r²SCAN+U gives tetragonal BaNdMn<sub>2</sub>O<sub>6</sub> in P4/mmm, #123 an ε″ (interband, 3 eV) of 0.91 and an ε″ (interband, 5 eV) of 4.9.